First-principles data

Q: What does r2SCAN+D3(BJ) give for Nb₂ZnCl₆ (niobium zinc chloride) (No. 12)?
A: The lowest q = 0 optical phonon frequency ν_opt (minus sign if imaginary) is 78.94 cm-1.

Q: What does PET-OMat-S (machine-learned potential) give for Zn₃Sn₂SiP₆ (No. 5)?
A: The incompressibility is 70 GPa.

Task: estimate the BEEF-vdW result for Sr2Au4ZnAgAl4 (C2/m) (at 2 GPa).
Answer: DOS near EF (about ±0.4 eV) 0.355 states/eV per atom

Task: estimate the r²SCAN result for CaAl2Te4 (I422).
Answer: ΔHf -0.9 eV atom⁻¹

Q: What does DFT-LDA give for tetragonal BaTiO₃ ((110)-plane biaxial strain: -2.4%)?
A: The average high-frequency dielectric constant is 6.339 and the directionally averaged long-wavelength refractive index is 2.518.
Experimentally, unstrained BaTiO3 (P4mm) has an electronic permittivity of 5.76 (approximate, square of visible refractive index 2.4) and a refractive index of 2.39 (single crystal, wavelength not explicitly stated).

Q: What does r²SCAN give for NaCuHgSiS₄ (No. 82)?
A: The average volume per atom is 21 Å³/atom.

Q: What does HSE give for In₂Al₂N₃As (No. 6)?
A: The ΔHf is -0.4 eV atom⁻¹.

Task: estimate the PET-OMat-S (machine-learned potential) result for Ca4PtPd (C2/m).
Answer: lowest q = 0 optical phonon frequency ν_opt (minus sign if imaginary) 17.85 cm-1

Task: estimate the WC result for KAlO₂ (potassium aluminum oxide) (No. 5) (remark: doubtful: it includes the strain energy of another functional's geometry).
Answer: ΔHf -2.4 eV atom⁻¹
In experiments on KAlO2 (Pbca), the formation enthalpy is -1141 kJ/mol (298 K).

Task: estimate the LDA+U result for AgCuAl₂O₄ (silver copper aluminum oxide) (No. 187) ((0001)-plane biaxial strain: -3.6%) (remark: without LO-TO splitting).
Answer: top zone-centre optical mode 880 cm-1

Q: What does GGA-PBEsol give for K₂HfNbO₆ (potassium hafnium niobium oxide) (No. 225) (remark: without LO-TO splitting)?
A: The top zone-centre optical mode is 844 cm-1.

Task: estimate the HSE06+D3 result for ZrTiS4Br4 (C2).
Answer: density ρ 3.749 g/cm3, mean nearest-neighbour distance 2.368 angstrom, a-axis length 6.670 angstrom, unit-cell parameter b 11.76 angstrom, unit-cell edge length c 7.127 angstrom and conventional-cell β 111.6 deg

Task: estimate the GFN1-xTB (tight binding) result for InAl₃P₃Bi (No. 156) (under an applied pressure of 4.5 GPa).
Answer: average volume per atom 24 Å³/atom

Task: estimate the GGA-PBEsol result for Ti4CdAg (P4/mmm).
Answer: electron-phonon resistivity at 300 K 44 μΩ-cm

Q: What does PET-OMat-S (machine-learned potential) give for the Ta-Au compound TaAu₃ (No. 59)?
A: The average volume per atom is 18 Å³/atom.

Q: What does TASK give for rhombohedral Al₄C₃ (+3% uniaxial deformation along [112̄0], cell otherwise fixed)?
A: The theoretical direct band gap is 2.658 eV.